First-principles data

- TaSiC2 [P3m1, trigonal]: PET-MAD-S 1.6 (machine-learned potential) (remark: without LO-TO splitting) maximum zone-center phonon frequency (no LO-TO splitting) 846 cm⁻¹
- InAlO3 [R3c, rhombohedral]: SevenNet-0 (machine-learned potential) (remark: without LO-TO splitting) maximum zone-center phonon frequency (no LO-TO splitting) 649 cm⁻¹